Calculated properties

amorphous Al2O3/amorphous In3GaZn2O8 heterostructure, Zn atom (bonded to 4 O at 1.93 to 2.02 Å; 3.1 Å from the defect's centre; 0.5 Å into the amorphous In3GaZn2O8 from the interface) at an O vacancy with added NH (charge +6; 0.6 Å into the amorphous In3GaZn2O8 from the interface) in a stack; r²SCAN ΔSCF on HSE06 geometries (remark: atoms' shifts narrowly missed their lab check; one small model of the interface; includes a wider rearrangement of the stack; an unsure alignment; atoms move off their sites; the passivant doesn't stay bonded at the defect); Zn 2p core-level shift with respect to the mean binding energy in the interior of a-In3GaZn2O8 without the defect: 1.87 eV
a-In-Zn-O (cation ratio In:Zn = 1:2), Zn atom (neighbours O at 1.92, 1.93 and 1.94 Å; H at 1.64 Å; nearest metal In at 2.92 Å; 1.64 Å from the defect) at an O vacancy holding one H (charge +1; as H on metal; the missing O was bonded to 2 In and 1 Zn; nearest metals Zn at 1.8 Å, In at 2.0 Å, In at 2.3 Å, In at 3.2 Å and Zn at 3.5 Å); r²SCAN ΔSCF (remark: not checked against measurements; a learned potential made the glass; without the cell's charged background, about 0.2 eV higher per unit of positive charge); Zn 2p core-level binding energy shift relative to the Zn average in the defect-free film: 0.29 eV
reduced-density amorphous InGaZnO4 (ρ = 4.75 g cm⁻³), Zn atom (neighbours O at 1.93, 2.01 and 2.08 Å; H at 1.58 Å; nearest metal Zn at 3.07 Å; 1.58 Å from the defect) at two interstitial H from a split H2 (charge 0; as one H on metal and a hydroxyl; the metals nearest to either H are Zn at 1.6 Å, Ga at 2.5 Å, Zn at 2.5 Å, Ga at 3.2 Å and In at 3.7 Å); HSE06 ΔSCF on r²SCAN geometries (remark: not checked against measurements; a learned potential made the glass); Zn 2p core-level binding energy shift relative to the Zn average in the defect-free film: -0.54 eV
amorphous In-Ga-Zn oxide (In:Ga:Zn = 5:1:3), Zn atom (neighbours O at 1.94, 1.94 and 1.98 Å; H at 1.62 Å; nearest metal Zn at 2.85 Å; 1.62 Å from the defect) at an O vacancy holding one H (charge -1; as H on metal; the missing O was bonded to 2 In and 2 Zn; nearest metals In at 1.7 Å, In at 2.0 Å, Zn at 2.3 Å, Zn at 2.9 Å and Ga at 3.6 Å); LAK ΔSCF on r²SCAN geometries (remark: not checked against measurements; a learned potential made the glass; it may ionize in a larger cell; metals trap two of the electrons, and in HSE06 such forms are almost never as stable as charge +1; without the cell's charged background, about 0.2 eV higher per unit of positive charge); Zn 2p core-level binding energy shift relative to the Zn average in the defect-free film: 0.09 eV
a-Ga-Zn-O (cation ratio Ga:Zn = 1:1), Zn atom (with a share of the trapped electrons; neighbours O at 1.97, 2.11 and 2.30 Å; nearest metal Ga at 2.44 Å; 2.33 Å from the defect) at interstitial H (charge -1; as a hydroxyl; nearest metals Zn at 2.2 Å, Zn at 2.3 Å, Ga at 2.4 Å, Ga at 2.5 Å and Zn at 2.6 Å); r²SCAN ΔSCF (remark: not checked against measurements; a learned potential made the glass; metals trap two of the electrons; includes a lasting rearrangement of the glass; without the cell's charged background, about 0.2 eV higher per unit of positive charge); Zn 2p core-level binding energy shift relative to the Zn average in the defect-free film: 0.68 eV
non-crystalline In–Ga–Zn oxide with [In]:[Ga]:[Zn] = 1:3:6, Zn atom (with a share of the trapped electrons; neighbours O at 2.00, 2.06 and 2.12 Å; nearest metal Ga at 2.55 Å; 2.35 Å from the defect) at interstitial H (charge -1; as a hydroxyl; nearest metals Ga at 2.3 Å, Zn at 2.3 Å, Zn at 2.6 Å, Zn at 2.7 Å and Zn at 2.8 Å); r²SCAN ΔSCF (remark: not checked against measurements; a learned potential made the glass; metals trap two of the electrons, and in HSE06 such forms are almost never as stable as charge +1; without the cell's charged background, about 0.2 eV higher per unit of positive charge); Zn 2p core-level binding energy shift relative to the Zn average in the defect-free film: 0.03 eV
wurtzite GaN, Zn–Sc complex (Zn_Ga–Sc_Ga), charge -1, atom: Zn with 4 N at 2.02 Å, part of the defect; r²SCAN ΔSCF (remark: such values missed their lab check, which had only other elements); Zn 2p core-level shift with respect to Zn_Ga in the -1 charge state: 0.05 eV; Zn 2p initial-state CLS vs. Zn_Ga (q = -1): 0.10 eV; core-hole screening contribution to the Zn 2p binding-energy shift with respect to substitutional Zn_Ga with charge -1: -0.05 eV
a-In-Zn-O (cation ratio In:Zn = 1:5), Zn atom (neighbours O at 1.93, 1.96, 2.02 and 2.09 Å; nearest metal Zn at 2.74 Å), defect-free, quenched sample 4; r²SCAN ΔSCF (remark: not checked against measurements; a learned potential made the glass); Zn 2p core-level binding energy shift relative to the Zn average in the defect-free film: -0.11 eV
non-crystalline In–Ga–Zn oxide with [In]:[Ga]:[Zn] = 1:4:1, Zn atom (neighbours O at 1.99, 2.07, 2.11 and 2.49 Å; H at 1.72 Å; nearest metal Ga at 2.93 Å; 1.72 Å from the defect) at an O vacancy holding two H (charge +2; as one H on metal and a hydroxyl; the missing O was bonded to 1 In, 1 Ga and 1 Zn; nearest metals Ga at 2.1 Å, Zn at 2.2 Å, In at 2.7 Å, Ga at 2.8 Å and Zn at 3.1 Å); HSE06 ΔSCF on r²SCAN geometries (remark: not checked against measurements; a learned potential made the glass; without the cell's charged background, about 0.2 eV higher per unit of positive charge); Zn 2p core-level binding energy shift relative to the Zn average in the defect-free film: 1.05 eV
non-crystalline In–Ga–Zn oxide with [In]:[Ga]:[Zn] = 4:1:1, Zn atom (neighbours O at 1.92, 2.06 and 2.13 Å; H at 1.56 Å; nearest metal Ga at 2.93 Å; 1.56 Å from the defect) at interstitial H (charge -1; as H on metal; nearest metals Zn at 1.6 Å, In at 2.4 Å, Ga at 2.9 Å, In at 3.0 Å and In at 3.0 Å); HSE06 ΔSCF on r²SCAN geometries (remark: not checked against measurements; a learned potential made the glass; usually not the lowest form at this charge; without the cell's charged background, about 0.2 eV higher per unit of positive charge); Zn 2p core-level binding energy shift relative to the Zn average in the defect-free film: -0.25 eV
non-crystalline In–Ga–Zn oxide with [In]:[Ga]:[Zn] = 3:2:1, Zn atom (neighbours O at 1.91, 1.91 and 2.09 Å; H at 1.64 Å; nearest metal Zn at 3.05 Å; 1.64 Å from the defect) at interstitial H (charge -1; as H on metal; nearest metals Zn at 1.6 Å, In at 1.9 Å, In at 2.8 Å, Ga at 3.1 Å and In at 3.4 Å); r²SCAN ΔSCF (remark: not checked against measurements; a learned potential made the glass; usually not the lowest form at this charge; includes a lasting rearrangement of the glass; without the cell's charged background, about 0.2 eV higher per unit of positive charge); Zn 2p core-level binding energy shift relative to the Zn average in the defect-free film: -0.03 eV
amorphous Al2O3/amorphous InGa3Zn2O8 heterostructure, Zn atom (bonded to 3 O at 1.82 to 1.99 Å; 2.8 Å from the defect's centre; 0.2 Å into the amorphous InGa3Zn2O8 from the interface) at an O vacancy (charge +2; 0.2 Å into the amorphous InGa3Zn2O8 from the interface) in a stack; HSE06 ΔSCF (remark: atoms' shifts narrowly missed their lab check; one small model of the interface; includes a wider rearrangement of the stack); Zn 2p BE shift vs. the same atom without the defect: 1.37 eV
amorphous Al2O3/amorphous InGaZn4O7 heterostructure, Zn atom (bonded to 3 O at 1.92 to 2.04 Å and 1 S at 2.26 Å; bonded to the added S; 1.6 Å into the amorphous InGaZn4O7 from the interface) at an O vacancy with added S (charge 0; 0.1 Å into the amorphous Al2O3 from the interface) in a stack; HSE06 ΔSCF (remark: atoms' shifts narrowly missed their lab check; one small model of the interface; includes a wider rearrangement of the stack); Zn 2p BE shift vs. the same atom without the defect: 0.02 eV
non-crystalline In–Ga–Zn oxide with [In]:[Ga]:[Zn] = 1:1:2, Zn atom (neighbours O at 2.00, 2.07, 2.15 and 2.34 Å; H at 1.64 Å; nearest metal In at 3.02 Å; 1.64 Å from the defect) at an O vacancy holding one H (charge -1; as H on metal; the missing O was bonded to 1 In and 3 Zn; nearest metals Zn at 1.7 Å, In at 1.8 Å, Zn at 2.2 Å, Zn at 2.5 Å and Zn at 3.5 Å); LAK ΔSCF on r²SCAN geometries (remark: not checked against measurements; a learned potential made the glass; it may ionize in a larger cell; metals trap two of the electrons, and in HSE06 such forms are almost never as stable as charge +1; without the cell's charged background, about 0.2 eV higher per unit of positive charge); Zn 2p core-level binding energy shift relative to the Zn average in the defect-free film: 0.08 eV
a-Ga-Zn-O (cation ratio Ga:Zn = 2:1), Zn atom (neighbours O at 1.91, 1.94, 1.98 and 2.15 Å; nearest metal Zn at 2.89 Å; 2.56 Å from the defect) at interstitial H (charge +1; as a hydroxyl; nearest metals Ga at 2.3 Å, Zn at 2.6 Å, Zn at 2.6 Å, Ga at 3.1 Å and Zn at 3.1 Å); HSE06 ΔSCF on r²SCAN geometries (remark: not checked against measurements; a learned potential made the glass; without the cell's charged background, about 0.2 eV higher per unit of positive charge); Zn 2p core-level binding energy shift relative to the Zn average in the defect-free film: 0.19 eV
a-Ga-Zn-O (cation ratio Ga:Zn = 1:5), Zn atom (with a share of the trapped electrons; neighbours O at 1.97, 1.98 and 2.12 Å; nearest metal Zn at 2.49 Å; 1.86 Å from the defect) at an O vacancy (charge 0; the missing O was bonded to 1 Ga and 3 Zn; nearest metals Zn at 1.4 Å, Zn at 1.8 Å, Zn at 1.9 Å, Ga at 3.0 Å and Zn at 3.4 Å); LAK ΔSCF on r²SCAN geometries (remark: not checked against measurements; a learned potential made the glass; includes a lasting rearrangement of the glass); Zn 2p core-level binding energy shift relative to the Zn average in the defect-free film: -0.16 eV